DFT results

## trigonal ReSnS3Se (P3m1, no. 156)
vdW-DF2 results
formation energy: -0.2 eV/atom

## monoclinic MoTaHf2S4Se4 (C2/m, no. 12)
r2SCAN+D3(BJ) results
remark: not the ground state
formation energy: -1.3 eV/atom

## triclinic IrCoSc8 (P-1, no. 2)
HSE06 hybrid DFT results
formation energy: -0.3 eV/atom

## K2Sb2SSe3 (P1)
DFT-LDA results
remark: doubtful: it includes the strain energy of another functional's geometry
formation energy: -0.7 eV/atom

## monoclinic ordered Rh2Al0.5Ga0.5Si2 (C2/m, no. 12)
DFT-LDA results
remark: doubtful: it includes the strain energy of another functional's geometry
formation energy: -0.7 eV/atom

## Pb3ZnSn2Te6 (Amm2)
DFT-LDA results
remark: doubtful: it includes the strain energy of another functional's geometry
formation energy: -0.2 eV/atom

## tetragonal In2Ba3O6 (I4/mmm, no. 139)
DFT-LDA results
remark: doubtful: it includes the strain energy of another functional's geometry
formation energy: -2.5 eV/atom

## trigonal Zr2DyN3 (P-3m1, no. 164)
r2SCAN meta-GGA results
formation energy: -1.9 eV/atom

## orthorhombic CuPdLa2 (Amm2, no. 38)
MS1 results
formation energy: -0.5 eV/atom

## monoclinic MgCa5SSe5 (Cm, no. 8)
PET-OMat-S+D3(BJ) (machine-learned potential) results
formation energy: -2.0 eV/atom

## hexagonal Cu3NbTi2 (P-6m2, no. 187)
vdW-DF3-opt1 results
remark: doubtful: it includes the strain energy of another functional's geometry
formation energy: 0.1 eV/atom

## trigonal Sc3YC2S2 (P3m1, no. 156)
r2SCAN meta-GGA results
formation energy: -1.6 eV/atom

## Ca2Al4SeS7 (Pm)
PET-OMAD-S (machine-learned potential) results
formation energy: -1.4 eV/atom

## orthorhombic GaLaSe2 (Pmn21, no. 31)
r2SCAN meta-GGA results
formation energy: -1.6 eV/atom

## tetragonal HfY2N3 (I4/mmm, no. 139)
DFT (PBEsol) results
formation energy: -1.9 eV/atom

## Zr2PdAu (P4/mmm)
GAM results
formation energy: -0.3 eV/atom

## tetragonal CaSnF4 (P4/mmm, no. 123)
r2SCAN meta-GGA results
formation energy: -3.3 eV/atom

## ZnCd2STe2 (P3m1)
r2SCAN meta-GGA results
formation energy: -0.5 eV/atom

## monoclinic InLuF4 (C2/c, no. 15)
HSE06 hybrid DFT results
formation energy: -3.4 eV/atom

## monoclinic AlZn3Pd3Ba3Si2 (Cm, no. 8)
HSE06 hybrid DFT results
formation energy: -0.6 eV/atom

## CuNbF6 (Fm-3m)
LAK results
formation energy: -2.9 eV/atom

## tetragonal Y4AsS3 (I4/mmm, no. 139)
PET-MAD-S 1.6 (machine-learned potential) results
formation energy: -2.2 eV/atom

## tetragonal Zn2Ir2LaB (P4/mmm, no. 123)
mBEEF results
formation energy: -0.5 eV/atom

## tetragonal AlGa4Ba4Si3 (I-42m, no. 121)
PBEsol+D3(BJ) results
remark: doubtful: it includes the strain energy of another functional's geometry
formation energy: -0.4 eV/atom

## monoclinic ordered BiPTe2I0.5Br1.5 (Cm, no. 8)
DFT-LDA results
remark: doubtful: it includes the strain energy of another functional's geometry
formation energy: -0.3 eV/atom

## CuAlS2 (P3m1)
PET-OMat-S+D3(BJ) (machine-learned potential) results
formation energy: -0.8 eV/atom

## Al3P2N (P-4m2)
vdW-DF-cx results
formation energy: -0.8 eV/atom

## NbMo6 (R-3m)
PET-OMat-S (machine-learned potential) results
formation energy: 0.0 eV/atom

## monoclinic SnW2Se4STe (Cm, no. 8)
rVV10 results
formation energy: -0.3 eV/atom

## orthorhombic NbTiGe2Si2 (F222, no. 22)
HSE06 hybrid DFT results
formation energy: -0.5 eV/atom

## cubic SnCdCs2Br6 (Fm-3m, no. 225)
PBEsol+D3 results
formation energy: -1.5 eV/atom

## trigonal AlHgTeBr (P3m1, no. 156)
DFT (PBEsol) results
formation energy: -0.5 eV/atom